Simulation summary

Task: estimate the r2SCAN+rVV10 result for a silicon-for-carbon substitution (next to 1 Nb and 5 Ti) in titanium niobium carbide (Ti3Nb2C4) in C2/m (1/12 substitution).
Answer: substitution energy E_sub 3.38 eV

Task: estimate the DFT-r2SCAN result for the (100) face of Sc2NiIn2Sn4 intermetallic in Cmmm (film 4.2 angstroms in thickness).
Answer: DOS near EF (about ±0.2 eV) 0.576 states/eV per atom

Q: What does rMS-RPBEl give for Hf7Nb12Mo2W7C21 in R3 (far configuration)?
A: The DOS near EF (about ±0.4 eV) is 0.315 states/eV per atom.

Task: estimate the MS1 result for the (110) face of MoCo2Al intermetallic in P4/mmm (film 7.6 angstroms in thickness).
Answer: DOS near EF (about ±0.2 eV) 0.849 states/eV per atom

Task: estimate the DFT-r2SCAN result for the (11-20) face of PdNi3In6 intermetallic in P3m1 (film 6.6 angstroms in thickness).
Answer: ⟨dNN⟩ 2.617 angstrom, vertical distance between the film's topmost and bottommost nuclei 4.745 angstrom and smallest interatomic separation 2.537 angstrom

Q: What does DFT (LDA) give for a sodium-for-barium substitution (site 1 of 2) in potassium barium thallium iodide (KBa2TlI6) in R3 (1/8 substitution) (remark: doubtful: the moment doesn't fit the electron count, so bands are partly filled on this k-mesh)?
A: The total spin moment per cell is 0.824 μB and the largest local magnetic moment (spin contribution) is 0.120 μB.

Task: estimate the DFT-PBEsol result for MgScHf intermetallic in P4/nmm.
Answer: volume 22.2 Å³ per atom

Q: What does DFT-HSE06 give for an aluminum-for-lead substitution (site 1 of 2) in strontium calcium lead telluride (SrCaPb2Te4) in P2/m (1/8 substitution)?
A: The calculated largest eigenvalue gap in the neighborhood of the Fermi level is 0.622 eV, the calculated E_gap (HOMO-LUMO) is 0.289 eV, the total spin moment per cell is 1 μB and the largest local magnetic moment (spin contribution) is 0.360 μB.

Task: estimate the PBE0@PBE result for an atomically thin sheet of Ga2TeSe in P3m1 (3 monolayers) (remark: doubtful).
Answer: electron affinity χ 3.25 eV

Q: What does mBEEF give for a neutral N vacancy in YInAl2N4 in I-4 (40-atom cell, from the pure elements) (remark: doubtful: it includes the strain energy of another functional's geometry)?
A: The formation energy E_f is 3.69 eV.

Q: What does r2SCAN+D3(BJ) give for Pt3Sb2 in Ibam?
A: The heat of formation is -0.38 eV atom⁻¹.

Q: What does DFT-HSE06 give for the (110) face of Ti4TaAl5 intermetallic in P4/mmm (film 4.0 angstroms in thickness)?
A: The work function Φ is 4.01 eV.

Q: What does r2SCAN+SOC give for the (10-10) face of scandium rhodium arsenide (ScRhAs) in P-62m (film 5.7 angstroms in thickness)?
A: The work function Φ is 3.64 eV.

Task: estimate the HLE17 result for neutral interstitial barium in barium palladium phosphide (BaPdP) in P-6m2 (24-atom host supercell) (remark: doubtful).
Answer: DOS near EF (about ±0.4 eV) 0.269 states/eV per atom

Task: estimate the rev-vdW-DF2 result for an atomically thin sheet of PtTeCl2 in P-1 (2 monolayers).
Answer: electron effective mass m* 0.80 m0

Q: What does r2SCAN+SOC give for the (11-20) surface of Cs4BeP2 in R-3m (14.9 Å film) (remark: doubtful: it includes the strain energy of another functional's geometry)?
A: The surface energy is 0.27 J/m².